Zr3S2Se4 (space group P-3m1), +2% biaxial strain in the (0001) plane / HSE06+D3(BJ) / atomic volume 23.7 Å³/atom
Cd6S3Se2Te (space group C2/m) / r2SCAN meta-GGA / atomic volume 22.5 Å³/atom
GaCuC4N4 (space group P-43m), +1.5% axial strain in the [111] direction / PET-OMat-S (machine-learned potential) / atomic volume 20.2 Å³/atom
GaInN2 (space group R-3m) / r2SCAN meta-GGA / atomic volume 11.0 Å³/atom